| crystal | space group | theory | net magnetization [Bohr magnetons per atom] |
|---|---|---|---|
| rhombohedral TiNb3C4 | R-3m | r²SCAN | 0.00 |
| orthorhombic Sc2Au3Ga5 | Ibam | r²SCAN | 0.00 |